Calculated properties

Calculations on a sheet of WTe2 with rMGGAC yield an ionization potential (IP) of 4.91 eV.
With r²SCAN+D3(BJ), we obtain for a (010) slab of Ca₂MgS₃ (space group Immm) (13.8 Å thick film) a calculated minimum direct band gap of 3.148 eV.
Calculations on a sheet of LiCrBr4 (space group P2/m) (2 layers) with HISS yield a net magnetization of 0.50 μB per atom.
Calculations on a neutral P-on-As antisite in a sheet of AsP5 (30-atom cell, As-rich) with LDA (remark: doubtful: it includes the strain energy of another functional's geometry) yield a defect formation enthalpy ΔHf of -0.37 eV.